Simulation summary

r2SCAN+rVV10 with HSE06 band edges run on ZnSiN2(100) (Pna2_1)/GaN(10-10) (P6_3mc) finished: hole barrier from the film into the substrate = -0.513 eV, electron barrier from the substrate into the film = 1.17 eV
r2SCAN+rVV10 with HSE06 band edges run on GaSb(110) (F-43m)/K3Bi(0001) (P6_3/mmc), fit 2 finished: hole barrier from the film into the substrate = -0.537 eV, electron barrier from the substrate into the film = -0.0927 eV
r2SCAN+rVV10 with HSE06 band edges run on Fm-3m CdF2(111) on Pa-3 SrN2O6(111), fit 2 finished: hole barrier from the film into the substrate = 0.135 eV, electron barrier from the substrate into the film = -0.422 eV
r2SCAN+rVV10 with HSE06 band edges run on ZrO2(001) (P4_2/nmc)/Ba3In2O6(001) (I4/mmm) finished: hole barrier from the film into the substrate = -1.09 eV, electron barrier from the substrate into the film = 2.49 eV